Calculated properties

| Formula | System | Theory | Remark | Outward dipole moment of the cell at the TS relative to the unreacted surface [e Å] | Partial atomic charge (Hirshfeld) of the reacting Ge in the transition structure [e] |
|---|---|---|---|---|---|
| (100)-oriented Si0.5Ge0.5 with a 2×1 surface whose dimer atoms each carry one H | etch step H2O2(g) → H2O (near the surface, with no covalent bond to it) + O (on the site's neighbour Ge and a further Ge), with the surface's Ge-Ge parted (the first reaction of H2O2 near the Si-Ge back bond of (*Ge)(*GeH)(*Si)SiH), near the site: one Ge that starts bonded to Si at 2.40, Ge at 2.43, Ge at 2.45 and Ge at 2.45 Å, 1.22 nm² cell | r2SCAN+rVV10 | one random arrangement of the alloy | -0.14 | 0.05 |